harmonic transition-state theory on r²SCAN+rVV10//rev-vdW-DF2 run on MoO₂I₂* → MoOI₂* + O* on the Si-terminated Mo₅Si₃(110) surface (remark: the same calculation in rev-vdW-DF2 missed its lab check on barriers; it probably has a faster way to split) finished: log10 of the rate constant of the forward reaction in s⁻¹ at 200 °C = 9.3, log10 of the rate constant of the forward reaction in s⁻¹ at 300 °C = 9.9, log10 of the rate constant of the forward reaction in s⁻¹ at 400 °C = 10.2, log10 of the backward rate constant in site⁻¹ s⁻¹ at 300 °C and unit coverages = -0.2, log₁₀ of the surface reaction probability per collision from the gas phase at 300 °C = 0.0
rev-vdW-DF2//r²SCAN+rVV10 run on hydroxylated anatase TiO₂ (001) surface, 4.7 terminal OH nm⁻², etch step *Ti + *OH + HBr(g) → *Ti-Br + H2O(g) (HBr turning OH into H2O), 1.28 nm² cell (remark: not checked against measurements; other bonds change too) finished: overall reaction energy at the most favorable site found, separated reactants to separated products = -0.04 eV
PBEsol + Boltzmann transport with a constant relaxation time run on full-Heusler SnZrNi₂, r2SCAN structure (remark: the same calculation in r2SCAN missed its lab check on Hall coefficients for a constant mean free path) finished: ordinary low-field Hall coefficient RH at 295 K (negative for electrons) = 1.77 ×10⁻¹⁰ m³/C
ωB97M-V/SMD//B3LYP-D4 run on aqueous oxidation of the Si-Si bond of SiH(OSiH3)2-SiH3 (a cluster model of silicon's native oxide) by H2O2, 3 further explicit waters, etchant at 1 mol/L, multistep oxidation (remark: this method missed its lab check) finished: overall free-energy barrier ΔG‡ (25 °C, largest climb from the reactants or any earlier minimum) = 107.0 kJ mol⁻¹, log10(k_Eyring/s⁻¹) per bond at 25 °C with 1 mol/L etchant = -5.9, per-bond log_10(k_TST/L mol⁻¹ s⁻¹) at 25 °C in the dilute limit = -5.9
ωB97M-V//ωB97X-D3(BJ) run on gaseous Te2, name: ditellurium (remark: not checked against measurements) finished: adiabatic IE = 8.20 eV, vertical electron affinity (VEA) = 2.08 eV, anion vertical electron detachment energy (VEDE) = 2.25 eV
PBE0-D3(BJ)//ωB97X-D3(BJ) run on gas-phase ion-pair formation e⁻ + ZnH(NEt2) → ZnH⁻ + NEt2⁺ (rearranged) + e⁻ (remark: not checked against measurements) finished: thermochemical onset at 0 K = 7.29 eV
harmonic transition-state theory on RPBE//rev-vdW-DF2 run on reaction Ni(cyclo[CCHCHCHCH])(CH2CHCH2)* → Ni(CH2CHCH2)* + cyclo[CCHCHCHCH]* on Ni/Si-terminated NiSi(111) (remark: the barrier may be far too high, as the path may not begin at the reactant's lowest pose; DFT didn't follow the whole path) finished: log10 of the rate constant of the forward reaction in s⁻¹ at 200 °C = 6.6, log10 of the rate constant of the forward reaction in s⁻¹ at 300 °C = 7.5, log10 of the rate constant of the forward reaction in s⁻¹ at 400 °C = 8.2, log10 of the backward rate constant in site⁻¹ s⁻¹ at 300 °C and unit coverages = 3.9
HISS run on one F atom replacing one O atom in amorphous In-Ga-Zn oxide (In:Ga:Zn atomic ratio 3:1:2), at an O site originally bonded to In at 2.09 Å, In at 2.10 Å, In at 2.15 Å (remark: a learned potential made the glass; not checked against measurements; one site in one model; in a larger cell the conduction band may take its electrons; includes a lasting rearrangement of the glass) finished: E_CBM - E(+1/-1) = -0.41 eV
r²SCAN+rVV10 run on polar orthorhombic (Pca21) HfO2 with Sn on 3.12% of the cation sites, stress-free, one quasi-random Hf31SnO64 cell, lowest unconstrained path found for polarization reversal in 32 formula units (remark: not checked against measurements) finished: ferroelectric switching energy barrier = 60.7 meV per formula unit
transition-state theory on rev-vdW-DF2//r²SCAN+rVV10 run on Mo native oxide, modeled as a-MoO₃ with 4.1 OH/nm², reaction O-[C3H9Si]* + MoO2Cl2 → O-MoOCl2(O[C3H9Si])* at a full inhibitor layer of (dimethylamino)trimethylsilane (bound by SiMe3(NMe2) + H* → SiC3H9* + C2H7N; 2.7 per nm²), less one molecule per cell,, 1.46 nm² cell, gas at 10 Pa (remark: not checked against measurements; from a constrained structure, not a true saddle; one patch of a glass that a learned potential made; with estimated vibrations) finished: log k (base 10, k in s⁻¹) for the surface reaction from the adsorbed state at 400 °C = -4.2
r²SCAN ΔSCF run on amorphous indium gallium zinc oxide with an atomic ratio of In:Ga:Zn = 1:3:2, Ga atom (with a share of the trapped electrons; neighbours O at 1.91, 1.92 and 1.95 Å; nearest metal Zn at 2.37 Å; 2.94 Å from the defect) at interstitial H (charge -1; as a hydroxyl; nearest metals Ga at 2.3 Å, Zn at 2.5 Å, Ga at 2.8 Å, Zn at 2.8 Å and Ga at 2.9 Å) (remark: not checked against measurements; a learned potential made the glass; metals trap two of the electrons, and in HSE06 such forms are almost never as stable as charge +1; without the cell's charged background, about 0.2 eV higher per unit of positive charge) finished: XPS chemical shift ΔEb of the Ga 2p level relative to its mean in the defect-free film = -0.82 eV
DFT-r2SCAN run on amorphous In-Zn mixed oxide with a molar In-to-Zn ratio of 1:3, Zn atom (bonded to 4 O; 3.15 Å from the defect) at interstitial H (charge -1; as a hydroxyl; nearest metals Zn at 2.3 Å, Zn at 2.5 Å, Zn at 2.6 Å, In at 2.7 Å and Zn at 3.0 Å) (remark: not checked against measurements; a learned potential made the glass; it may ionize in a larger cell; metals trap two of the electrons, and in HSE06 such forms are almost never as stable as charge +1; without the cell's charged background, about 0.2 eV higher per unit of positive charge; with the core hole its sign may differ) finished: initial-state Zn 1s core-level binding energy shift relative to the Zn average in the defect-free film = -0.22 eV, initial-state Zn 1s core-level binding energy shift relative to the same atom in the defect-free structure = -0.20 eV